## (2×1)-reconstructed Si(100) surface with each dimer bearing one H and one OH, the latter always on the same side of the row, and then 1.7 × 10¹⁴ cm⁻² of Cl put in place of OH, recoil ejection of Cl from the surface, kick along the outward normal to the Cl atom, which has 1 Cl-Si bond to the surface and lies 0.10 Å below the highest atom, 1.18 nm² cell at 0 K
r2SCAN results
remark: this method missed its lab check on differences between elements' cohesive energies
neutral Cl removal energy at frozen geometry: 4.18 eV